Computed values

AuZn6Ga2 (Immm); r2SCAN meta-GGA; energy width ΔE of the hyperbolic window: 0.00 eV; average interband dielectric loss factor ε″ over the 800–2500 nm band: 46
Sr2CuZn3 (Fmmm); r2SCAN meta-GGA; energy width ΔE of the hyperbolic window: 0.00 eV; average interband dielectric loss factor ε″ over the 800–2500 nm band: 21
rhombohedral Ce1 Ir3 (R-3m); r2SCAN meta-GGA; energy width ΔE of the hyperbolic window: 0.00 eV; average interband dielectric loss factor ε″ over the 800–2500 nm band: 72
SrMg2Ag3 (P6/mmm); r2SCAN meta-GGA; energy width ΔE of the hyperbolic window: 0.00 eV; average interband dielectric loss factor ε″ over the 800–2500 nm band: 33
orthorhombic B6 Cr2 Th1 (Immm); r2SCAN meta-GGA; energy width ΔE of the hyperbolic window: 0.00 eV; average interband dielectric loss factor ε″ over the 800–2500 nm band: 48
tetragonal Dy1 Ni4 P2 (P42/mnm); r2SCAN meta-GGA; energy width ΔE of the hyperbolic window: 0.00 eV; average interband dielectric loss factor ε″ over the 800–2500 nm band: 40
tetragonal Ge3 Ni4 Pt1 Y2 (P-4m2); r2SCAN meta-GGA; energy width ΔE of the hyperbolic window: 0.00 eV; average interband dielectric loss factor ε″ over the 800–2500 nm band: 32
β-LaNiSb3; r2SCAN meta-GGA; energy width ΔE of the hyperbolic window: 0.09 eV; average interband dielectric loss factor ε″ over the 800–2500 nm band: 36
Sr2Cu4Ga3Al (P-4m2); r2SCAN meta-GGA; energy width ΔE of the hyperbolic window: 0.00 eV; average interband dielectric loss factor ε″ over the 800–2500 nm band: 33
monoclinic Mo4 Ta2 Ti1 W2 (C2/m); r2SCAN meta-GGA; energy width ΔE of the hyperbolic window: 0.00 eV; average interband dielectric loss factor ε″ over the 800–2500 nm band: 41
hexagonal La1 Y3 (P63/mmc); r2SCAN meta-GGA; energy width ΔE of the hyperbolic window: 0.00 eV; average interband dielectric loss factor ε″ over the 800–2500 nm band: 34
rhombohedral Ir1 Rh2 Y4 (R-3m); r2SCAN meta-GGA; energy width ΔE of the hyperbolic window: 0.00 eV; average interband dielectric loss factor ε″ over the 800–2500 nm band: 33
hexagonal Ge1 Mg4 Rh2 Sn1 (P-6m2); r2SCAN meta-GGA; energy width ΔE of the hyperbolic window: 0.58 eV; average interband dielectric loss factor ε″ over the 800–2500 nm band: 18
rhombohedral Ca3 S8 Sc1 Y3 (R-3m); r2SCAN meta-GGA; energy width ΔE of the hyperbolic window: 0.04 eV; average interband dielectric loss factor ε″ over the 800–2500 nm band: 1.8
orthorhombic Rh1 Si1 Zr2 (Pmc21); r2SCAN meta-GGA; energy width ΔE of the hyperbolic window: 0.00 eV; average interband dielectric loss factor ε″ over the 800–2500 nm band: 43
tetragonal Fe2 Nb3 (P4/mmm); r2SCAN meta-GGA; energy width ΔE of the hyperbolic window: 0.00 eV; average interband dielectric loss factor ε″ over the 800–2500 nm band: 56